First-principles data

We ran HSE06 hybrid DFT on wurtzite AlN with Ga on 16.7% of the cation sites and Lu on 16.7% of the cation sites (stress-free, one quasi-random Al32Ga8Lu8N48 cell, single domain) (remark: not checked against measurements) and found that its second-order elastic constant C11 is 324 GPa, its second-order elastic constant C12 is 139 GPa, its second-order elastic constant C13 is 119 GPa, its second-order elastic constant C33 is 292 GPa and its second-order elastic constant C44 is 98 GPa. When polar orthorhombic (Pca21) HfO<sub>2</sub> with Si on 6.25% of the cation sites and Ce on 6.25% of the cation sites (mechanically free, single Hf<sub>28</sub>Si<sub>2</sub>Ce<sub>2</sub>O<sub>64</sub> SQS, monodomain, long axis as 1, polarization as 3, sign of P taken from the fluorite reference) is calculated with r²SCAN+rVV10 (remark: not checked against measurements), the second-order elastic constant C11 is 301 GPa, the second-order elastic constant C22 is 350 GPa, the second-order elastic constant C33 is 356 GPa, the second-order elastic constant C23 is 115 GPa, the second-order elastic constant C13 is 96 GPa and the second-order elastic constant C12 is 115 GPa. We ran DFT (PBEsol) on wurtzite AlN co-doped with Ca (8.33% of cation sites) and Zr (8.33% of cation sites) ((0001) film, ε<sub>xx</sub> = ε<sub>yy</sub> = -3%, single SQS cell (Al<sub>40</sub>Ca<sub>4</sub>Zr<sub>4</sub>N<sub>48</sub>), single ferroelectric domain) (remark: not checked against measurements) and found that its second-order elastic constant C11 is 338 GPa, its second-order elastic constant C12 is 162 GPa, its second-order elastic constant C13 is 122 GPa, its second-order elastic constant C33 is 336 GPa and its second-order elastic constant C44 is 74 GPa. We ran DFT-LDA on polar orthorhombic (Pca21) ZrO2 with Er on 6.25% of the cation sites and compensating vacancies on 1.56% of the O sites ((001) film at -2% biaxial strain, one quasi-random Zr30Er2O63 cell, single domain, axis 1 the long one and 3 along the polarization as counted from fluorite) (remark: not checked against measurements) and found that its second-order elastic constant C11 is 428 GPa, its second-order elastic constant C22 is 388 GPa, its second-order elastic constant C33 is 410 GPa, its second-order elastic constant C23 is 152 GPa, its second-order elastic constant C13 is 153 GPa and its second-order elastic constant C12 is 211 GPa. When gadolinium-doped HfO<sub>2</sub> in the polar Pca2_1 phase, Gd on 6.25% of cation sites with compensating V_O on 1.56% of O sites (mechanically free, single Hf<sub>30</sub>Gd<sub>2</sub>O<sub>63</sub> SQS, monodomain, long axis as 1, polarization as 3, sign of P taken from the fluorite reference) is calculated with r²SCAN+rVV10 (remark: not checked against measurements), the second-order elastic constant C11 is 384 GPa, the second-order elastic constant C22 is 392 GPa, the second-order elastic constant C33 is 386 GPa, the second-order elastic constant C23 is 128 GPa, the second-order elastic constant C13 is 117 GPa and the second-order elastic constant C12 is 151 GPa. We ran r²SCAN+rVV10 on Sc-doped wurtzite AlN with Sc on 41.7% of cation sites ((0001) film, ε<sub>xx</sub> = ε<sub>yy</sub> = -1%, single SQS cell (Al<sub>28</sub>Sc<sub>20</sub>N<sub>48</sub>), single ferroelectric domain) (remark: not checked against measurements) and found that its second-order elastic constant C11 is 304 GPa, its second-order elastic constant C12 is 156 GPa, its second-order elastic constant C13 is 140 GPa, its second-order elastic constant C33 is 197 GPa and its second-order elastic constant C44 is 94 GPa. When scandium-doped Hf<sub>0.5</sub>Zr<sub>0.5</sub>O<sub>2</sub> in the polar Pca2_1 phase, Sc on 6.25% of cation sites with compensating V_O on 1.56% of O sites ((001)-oriented film, ε = -3% (biaxial), one Hf<sub>15</sub>Zr<sub>15</sub>Sc<sub>2</sub>O<sub>63</sub> special quasirandom structure, monodomain, x1 along the long cell axis, x3 along P referenced to fluorite) is calculated with DFT (PBEsol) (remark: not checked against measurements), the second-order elastic constant C11 is 446 GPa, the second-order elastic constant C22 is 386 GPa, the second-order elastic constant C33 is 423 GPa, the second-order elastic constant C23 is 161 GPa, the second-order elastic constant C13 is 148 GPa and the second-order elastic constant C12 is 217 GPa. When wurtzite AlN co-doped with Zn (8.33% of cation sites) and Zr (8.33% of cation sites) (zero stress, single Al<sub>40</sub>Zn<sub>4</sub>Zr<sub>4</sub>N<sub>48</sub> SQS, monodomain state) is calculated with r²SCAN+rVV10 (remark: not checked against measurements), the second-order elastic constant C11 is 358 GPa, the second-order elastic constant C12 is 144 GPa, the second-order elastic constant C13 is 116 GPa, the second-order elastic constant C33 is 323 GPa and the second-order elastic constant C44 is 105 GPa. We ran r²SCAN+rVV10 on wurtzite Al<sub>0.75</sub>Sc<sub>0.25</sub>N co-doped with Zn (2.08% of cation sites) and Si (2.08% of cation sites) (zero stress, single Al<sub>34</sub>Sc<sub>12</sub>SiZnN<sub>48</sub> SQS, monodomain state) (remark: not checked against measurements) and found that its second-order elastic constant C11 is 330 GPa, its second-order elastic constant C12 is 147 GPa, its second-order elastic constant C13 is 129 GPa, its second-order elastic constant C33 is 255 GPa and its second-order elastic constant C44 is 103 GPa. We ran r2SCAN meta-GGA on wurtzite AlN co-doped with Zn (16.7% of cation sites) and Zr (16.7% of cation sites) ((0001) film, ε<sub>xx</sub> = ε<sub>yy</sub> = -2%, single SQS cell (Al<sub>32</sub>Zn<sub>8</sub>Zr<sub>8</sub>N<sub>48</sub>), single ferroelectric domain) (remark: not checked against measurements) and found that its second-order elastic constant C11 is 332 GPa, its second-order elastic constant C12 is 157 GPa, its second-order elastic constant C13 is 125 GPa, its second-order elastic constant C33 is 313 GPa and its second-order elastic constant C44 is 82 GPa. We ran r2SCAN meta-GGA on polar orthorhombic (Pca21) Hf0.5Zr0.5O2 with Y on 12.5% of the cation sites and compensating vacancies on 3.12% of the O sites ((001) film at 0% biaxial strain, one quasi-random Hf14Zr14Y4O62 cell, single domain, axis 1 the long one and 3 along the polarization as counted from fluorite) (remark: not checked against measurements) and found that its second-order elastic constant C11 is 325 GPa, its second-order elastic constant C22 is 376 GPa, its second-order elastic constant C33 is 382 GPa, its second-order elastic constant C23 is 130 GPa, its second-order elastic constant C13 is 108 GPa and its second-order elastic constant C12 is 137 GPa. When Gd-doped wurtzite AlN with Gd on 33.3% of cation sites ((0001) film, ε<sub>xx</sub> = ε<sub>yy</sub> = -2%, single SQS cell (Al<sub>32</sub>Gd<sub>16</sub>N<sub>48</sub>), single ferroelectric domain) is calculated with r²SCAN+rVV10 (remark: not checked against measurements), the second-order elastic constant C11 is 249 GPa, the second-order elastic constant C12 is 134 GPa, the second-order elastic constant C13 is 127 GPa, the second-order elastic constant C33 is 268 GPa and the second-order elastic constant C44 is 52 GPa.